First-principles data

We ran r²SCAN disordered spins, mean field on ThFe2Si2 (I4/mmm) (transition: Néel) and found that its mean-field Néel temperature from disordered spins is 933 K. When BaMnNiAs2 (P4/nmm) (transition: Néel) is calculated with PBE disordered spins, mean field, the mean-field Néel temperature from disordered spins is 1572 K.